Simulation summary

With r²SCAN+rVV10, we obtain for the reaction aniline → NHPh* + H* (by N-H scission) on amorphous MoO3, OH coverage 4.1 nm⁻² (native MoOx model) (1.46 nm² cell) (remark: one patch of a glass that a learned potential made) a bond distance of the new H-O bond in the final state of 0.98 Å and a bond distance of the new N-Mo bond in the final state of 1.95 Å.

Calculations on the reaction MoOF3* + H2 → MoHF3(OH)* on amorphous SiO2 with 4.1 OH per nm², carrying the product of O-H* + MoOF4 → O-MoOF3* + HF (1.45 nm² cell) with r²SCAN+rVV10 (remark: one patch of a glass that a learned potential made; the slab has a lower form) yield a bond distance of the new H-O bond in the final state of 0.96 Å and a bond distance of the new Mo-H bond in the final state of 1.65 Å.

With r²SCAN+rVV10, we obtain for the reaction O-H* + RuO4 → O-RuO3(OH)* on amorphous Al2O3 with 7.2 OH per nm² (1.11 nm² cell) (remark: one patch of a glass that a learned potential made; other bonds change too; the slab has a lower form) a bond distance of the new H-O bond in the final state of 0.97 Å and a bond distance of the new Ru-O bond in the final state of 1.87 Å.

With r²SCAN+rVV10, we obtain for the reaction C3H9Si* + H2O → C3H10OSi + H* at a full inhibitor layer of hexamethyldisilazane (bound by SiMe3(NHSiMe3) + H* → SiC3H9* + SiC3H11N; 2.5 per nm²) on non-crystalline HfO2 with 6.7 surface OH groups per square nanometer (1.19 nm² cell) (remark: one patch of a glass that a learned potential made) a bond distance of the new H-O bond in the final state of 0.96 Å.

With r²SCAN+rVV10, we obtain for the reaction C4H9S* → C4H8 + S* + H* at a full inhibitor layer of butanethiol (bound by BuSH + OH* → C4H9S* + H2O; 4.1 per nm²) on a-WO3 surface (4.1 OH nm⁻²) representing the native oxide of tungsten (1.46 nm² cell) (remark: one patch of a glass that a learned potential made) a bond distance of the new H-O bond in the final state of 0.96 Å.

Calculations on the reaction C4H12NSi* + H2 → C4H13NSi + H* at a full inhibitor layer of bis(dimethylamino)dimethylsilane (bound by SiMe2(NMe2)2 + H* → SiC4H12N* + C2H7N; 2.0 per nm²) on β-Si3N4(0001) with 6.0 OH and 6.0 NH per nm² (1.50 nm² cell) with r²SCAN+rVV10 (remark: the slab has a lower form) yield a bond distance of the new H-O bond in the final state of 0.97 Å.

With r²SCAN+rVV10, we obtain for the reaction C3H9Si* + H2 → C3H10Si + H* at a full inhibitor layer of (dimethylamino)trimethylsilane (bound by SiMe3(NMe2) + H* → SiC3H9* + C2H7N; 3.4 per nm²) on non-crystalline TiO2 with 4.1 surface OH groups per square nanometer (1.46 nm² cell) (remark: one patch of a glass that a learned potential made) a bond distance of the new H-O bond in the final state of 0.98 Å.

With r²SCAN+rVV10, we obtain for the reaction O-H* + MoO2Cl2 → O-MoOCl2(OH)* on hydroxylated m-ZrO2(-111) slab carrying 4.5 bridging OH per nm² (1.33 nm² cell) a bond distance of the new H-O bond in the final state of 0.97 Å and a bond distance of the new Mo-O bond in the final state of 1.77 Å.